Simulation summary

LAK ΔSCF on r2SCAN geometries run on amorphous In-Zn oxide (In:Zn = 1:2), Zn atom (neighbours O at 1.97, 1.97 and 1.97 Å; H at 1.73 Å; nearest metal In at 3.00 Å; 1.73 Å from the defect) at an O vacancy with two H 4.3 Å away (charge 0; as two H on metals; the missing O was bonded to 4 In; the metals nearest to the vacant site are In at 2.2 Å, In at 2.7 Å, In at 2.7 Å, In at 2.9 Å and Zn at 3.0 Å) (remark: not checked against measurements; a learned potential made the glass; includes a lasting rearrangement of the glass) finished: core-electron binding energy shift ΔCEBE of Zn 2p from the Zn mean in the defect-free film = 0.11 eV
r²SCAN run on AlN, Ag_{Al} defect, net magnetization 2 μB (q = 0), 1 μB (q = -1) (remark: such barriers missed their lab check, and real ones can be far lower) finished: Marcus barrier height for hole trapping at the defect with charge -1 = 0.39 eV
ωB97M-V/SMD//B3LYP-D4 run on H₃PO₄-aided aqueous reaction of water with the SiCN model cluster Si(OH)₃-N(CH₃)SiH₃ that breaks the Si–N bond, extra explicit waters: 3, etchant: 1 M, mechanism: associative (remark: this method missed its lab check; the change with temperature is unreliable; another of the molecules may react from a side branch more easily; ωB97M-V's Si-N barriers are far below those from measured etch rates) finished: effective activation Gibbs energy at 80 °C (maximum rise above the lowest preceding minimum, reactants included) = 43.4 kJ/mol, log₁₀(k_TST/s⁻¹) per bond (80 °C, [etchant] = 1 M) = 6.5, effective activation Gibbs energy at 160 °C (maximum rise above the lowest preceding minimum, reactants included) = 60.6 kJ/mol, log₁₀(k_TST/s⁻¹) per bond (160 °C, [etchant] = 1 M) = 5.7
r2SCAN ΔSCF on HSE06 geometries run on SiO2 on Si(111) (model 2), Si atom (bonded to 3 Si at 2.36 to 2.37 Å; 0.0 Å from the defect's centre; 0.6 Å into the Si from the interface) at a Si dangling bond (backed by three Si, a centre of the Pb family) (charge -1; 0.6 Å into the Si from the interface) in a stack (remark: atoms' shifts narrowly missed their lab check; one small model of the interface; the frozen core made Si's shifts 12% too large in test molecules) finished: Si 2p XPS chemical shift from the mean binding energy inside the defect-free silicon = -1.48 eV
PW6B95-D3(BJ)//ωB97X-D3(BJ) run on intermediate of the gas-phase ligand exchange Co(acac)2 + SiH2I2 → Co(acac)I + SiH2IOC(CH3)(CHC(CH3)(O)), quartet, with both the old and the new bonds; acac: acetylacetonate (remark: not checked against measurements) finished: enthalpy at 298 K with respect to the infinitely separated reactants = -1.7 kJ/mol
HSE06 on r2SCAN geometries run on amorphous In-Ga-Zn oxide (In:Ga:Zn = 1:1:2), O atom (bonded to 2 Ga and 1 Zn; 3.02 Å from the defect) at an O vacancy holding one H (charge +1; as H on metal; the missing O was bonded to 2 Ga and 1 Zn; nearest metals Ga at 1.8 Å, Zn at 2.2 Å, Ga at 2.9 Å, Zn at 3.1 Å and Zn at 3.2 Å) (remark: such values missed their lab check; a learned potential made the glass; includes a lasting rearrangement of the glass) finished: ¹⁷O QCC (C_Q) = 3.96 MHz
HSE06 run on ferroelectric orthorhombic HfO₂, F_{O}–Sc_{Hf} complex, charge +1, spin 1/2, on the O site with 3 Hf at a mean 2.10 Å, about C1 symmetry, nucleus: Hf with 7 O at 2.09 to 2.21 Å, 2.14 Å from the atom with the most spin (remark: a lower, rearranged state exists; the electron may be partly the host's own) finished: net unpaired spin inside the atomic Voronoi polyhedron = -0.012 electrons, integrated s spin density inside the atomic PAW sphere = -0.001 electrons, atomic p spin population ρp (PAW sphere) = -0.001 electrons, Nd↑ − Nd↓ in the atom's PAW sphere = -0.012 electrons
HSE06 run on 4H-SiC (No. 186), B_{C}–Fᵢ complex, 4H polytype, charge -1, spin 1/2, on the quasi-cubic site of C, about Cs symmetry, nucleus: C with 4 Si at 1.87 to 1.89 Å, 3.02 Å from the atom with the most spin, mean of 2 alike (remark: this charge is never the stable one) finished: carbon-13 contact hyperfine coupling = 11.8 MHz, dipolar ¹³C hyperfine coupling constant T (A∥ = a_iso + 2T) = 3.41 MHz, net unpaired spin inside the atomic Voronoi polyhedron = 0.030 electrons, integrated s spin density inside the atomic PAW sphere = 0.002 electrons, atomic p spin population ρp (PAW sphere) = 0.016 electrons
PBEsol run on antipolar orthorhombic (Pbca) Hf0.5Zr0.5O2 with Zn on 3.12% of the cation sites and compensating vacancies on 1.56% of the O sites, clamped to the polar phase's (001) plane at -2% biaxial strain, in its own lowest orientation, one quasi-random Zr16Hf15ZnO63 cell (remark: not checked against measurements) finished: shortest pseudocubic lattice parameter = 4.932 Å, middle pseudocubic lattice parameter = 5.131 Å, largest pseudocubic lattice parameter = 5.237 Å
r2SCAN+rVV10 run on bare β-Si3N4(10-10), Hf atom (bonded to 4 N, and to N of the surface) of intact adsorbed Hf(NMe2)4, coverage 0.76 per nm² (remark: at best metastable, as a reacted form is lower; a bond of the surface opens) finished: shortest Hf–N bond = 1.96 Å, max. Hf-N bond distance = 2.25 Å, Hf–N(surf) bond length = 2.57 Å, vertical position with respect to the top non-H surface atom prior to adsorption = 2.8 Å
a mean-field microkinetic model on r2SCAN+rVV10//rev-vdW-DF2 (worse than guessing on published processes) run on thermal ALD of TiSi2 on Si/Ti-terminated C54-TiSi2(131) (axes a < b < c) from TiCpCl3, then SiH4, doses: 10 Pa for 2 s then 100 Pa for 10 s, with 5 s purges (remark: this model missed its lab check; the model has no sink for the precursor's carbon, so any that stays limits growth; saturation is unsure, as dense layers rebuild the surface; no growth of TiSi2, with solid SiC favoured; that may be false, as this functional puts deposition too far uphill) finished: net growth per cycle of silicon at a deposition temperature of 100 °C = 0.00 atoms/nm², net growth per cycle of titanium at a deposition temperature of 100 °C = 0.00 atoms/nm², net growth per cycle of silicon at a deposition temperature of 200 °C = 0.00 atoms/nm², net growth per cycle of titanium at a deposition temperature of 200 °C = 0.00 atoms/nm², net growth per cycle of silicon at a deposition temperature of 300 °C = 0.00 atoms/nm², net growth per cycle of titanium at a deposition temperature of 300 °C = 0.00 atoms/nm²
r²SCAN run on α-Al₂O₃ (No. 167), N_{O}–Zr_{Al} complex, charge -1, C1 symmetry, local vibrational mode: the only one (remark: its lab check passed, but had no case like this; may lie within the host's longitudinal optical band) finished: isotopic shift in harmonic frequency on replacing the defect's ¹⁴N with ¹⁵N = -19.5 cm-1